Calculated properties

[HSE] Ca₅YAg₃ (Amm2) (remark: doubtful: it includes the strain energy of another functional's geometry): enthalpy of formation = -0.15 eV/atom
[GGA-PBEsol] La₄Al₃FeC₄N₄ (I4̄2m): enthalpy of formation = -0.52 eV/atom
[r²SCAN] In2GaAl2Sb5 (I-4m2): enthalpy of formation = -0.23 eV/atom
[GGA-PBEsol] La₂Pd₇PtAl₆ (Pm): enthalpy of formation = -0.89 eV/atom
[HSE] YGaN₂ (P3₁21): enthalpy of formation = -1.06 eV/atom
[GGA-PBEsol] Sc₂NiAl (P4/mmm): enthalpy of formation = -0.49 eV/atom
[vdW-DF-cx] Zr2Ni2Au (P4/mbm) (remark: doubtful: it includes the strain energy of another functional's geometry): enthalpy of formation = -0.59 eV/atom
[HSE] CdZn₃Se₂Te₂ (P3m1): enthalpy of formation = -0.67 eV/atom